Calculated properties

When the point defect v(Ti)^0 (15-fold site) in Ti3InO (No. 63) (30-atom cell) is calculated with DFT (r2SCAN), the density of states within about 0.4 eV of the Fermi level is 0.619 states/eV per atom.
When the point defect v(N)^0 (next to 2 Al and 2 In) in In3AlN4 (No. 38) (32-atom cell, from the pure elements) is calculated with DFT (r2SCAN), the formation energy is 2.8 eV.
When NbCo2Ni2Ag (No. 44) is calculated with PET-OMat-S (machine-learned potential), the bulk modulus is 179 GPa.
We ran optPBE-vdW on Na substituting for Ag (site 1 of 2) in Ag3BiSe4 (I-42m) (1 in 12) (remark: doubtful: it includes the strain energy of another functional's geometry) and found that its substitution energy is -1.4 eV.
When the (11-20) surface of RuNiCu2 (R3m) (5.1 Å film) is calculated with DFT (r2SCAN) (remark: doubtful: the cells may be in different spin or electronic states, so their differences needn't come from the stated change), the work function is 4.4 eV.
When the (110) face of Al2SbBi (No. 122) (17.7 Å film) is calculated with r2SCAN+rVV10, the electron affinity is 4.0 eV.
We ran hybrid DFT (HSE06) on YB2C (No. 55) and found that its density of states within about 0.4 eV of the Fermi level is 0.165 states/eV per atom.
We ran TM on a (110) surface slab of HgSb2 (about 10 Å thick, with P for the outermost Sb) and found that its theoretical band gap is 0.0 eV.
When the point defect Ge(In) (site 2 of 5) in In5Al2P7 (No. 1) (1 in 10) is calculated with TM (remark: doubtful: it includes the strain energy of another functional's geometry), the substitution energy is 1.2 eV.
When the point defect Ar(i)^0 in CsMg2Zn2As3 (No. 115) (32-atom cell, from the pure elements) is calculated with PET-OMat-S (machine-learned potential), the formation energy is 2.0 eV.
When the point defect Ba(Rb) in RbICl (No. 2) (1 in 10) is calculated with AM05, the net spin moment of the cell is 1 μB and the largest spin moment on one atom is 0.280 μB.
We ran HSEsol on the (100) face of Fr2MoOCl5 (No. 107) (10.9 Å film) and found that its electron affinity is 4.2 eV.
We ran DFT (r2SCAN) on the (11-20) face of corundum-type V2O3 (No. 167) (4.8 Å film) and found that its density of states within about 0.2 eV of the Fermi level is 0.256 states/eV per atom, its spin polarisation near the Fermi level is 100 % and its largest spin moment on one atom is 1.910 μB.
We ran SG4 on the point defect Cd(Pd) in V2CoPd (No. 123) (1 in 8) and found that its density of states within about 0.4 eV of the Fermi level is 1.094 states/eV per atom.
We ran r2SCAN+SOC on the (10-10) face of Zr3RuZn2 (No. 164) (12.0 Å film) (remark: doubtful: it includes the strain energy of another functional's geometry) and found that its surface energy is 1.8 J/m².
We ran vdW-DF-cx on the point defect v(Bi)^0 in Y4BiAsTe2 (No. 10) (32-atom cell) and found that its density of states within about 0.4 eV of the Fermi level is 0.477 states/eV per atom.
We ran hybrid DFT (HSE06) on the point defect Al(P)^0 (next to 1 Al and 3 In) in In2Al3P4Sb (No. 8) (30-atom cell) (remark: doubtful: the moment doesn't fit the electron count, so bands are partly filled on this k-mesh) and found that its theoretical widest gap near the Fermi level is 0.694 eV, its theoretical gap between filled and empty levels is 0.000 eV, its net spin moment of the cell is 1 μB and its largest spin moment on one atom is 0.168 μB.
We ran DFT-PBEsol on the point defect Gd(Ba) in cubic perovskite BaSnO3 (25% Gd) (remark: doubtful: the result may have an error that comes from the set-up or the analysis) and found that its mean distance from the doped site to its 12 nearest neighbours is 2.774 Å.
When Sr2Sb2O2Se3 (No. 12) is calculated with DFT-PBEsol, the formation energy is -1.6 eV per atom.
When the (100) surface of Mg4MnSTe4 (I-4) (14.7 Å film) is calculated with HISS, the electron affinity is 3.9 eV.
When the point defect Zn(Ir) in A15 Cr3Ir (1 in 8) is calculated with optPBE-vdW, the density of states within about 0.4 eV of the Fermi level is 1.355 states/eV per atom.
When CsAsH (No. 12) is calculated with HSEsol, the theoretical smallest direct gap is 1.449 eV.
We ran hybrid DFT (HSE06) on La3AgO6 (No. 10) and found that its median energy of the optical transitions is 8.351 eV.
We ran DFT (r2SCAN) on BaSrSi4 (No. 10) and found that its bulk modulus is 59 GPa.
We ran PET-OMat-S (machine-learned potential) on Mn3FeNi2 (No. 123) and found that its bulk modulus is 135 GPa.
We ran DD-RSH-CAM on HfV2O7 (Pa-3) and found that its theoretical widest gap near the Fermi level is 5.874 eV and its theoretical gap between filled and empty levels is 5.874 eV.
When the (10-10) face of MgLaPd (No. 189) (13.2 Å film) is calculated with HISS (remark: doubtful: it includes the strain energy of another functional's geometry), the surface energy is 1.0 J/m².
We ran DFT-PBEsol on YNi2In (No. 166) and found that its theoretical band gap is 0.0 eV.
We ran r2SCAN+rVV10 on the point defect v(As)^0 (next to 2 Al and 2 Ga) in Ga5AlN4As2 (No. 8) (36-atom cell) (remark: doubtful) and found that its net spin moment of the cell is 0.333 μB and its largest spin moment on one atom is 0.020 μB.
We ran SevenNet-0 (machine-learned potential) on the point defect v(Al)^0 in ScGaAlN3 (No. 186) (36-atom cell, from the pure elements) and found that its formation energy is 6.5 eV.
When TaMoSi (Ima2) is calculated with r2SCAN+SOC, the density of states within about 0.2 eV of the Fermi level is 0.682 states/eV per atom.
We ran DFT-PBEsol on the point defect Cu(Ni) (site 3 of 3) in Pt4PdNi3Ge8 (No. 8) (1 in 6) and found that its density of states within about 0.4 eV of the Fermi level is 0.308 states/eV per atom.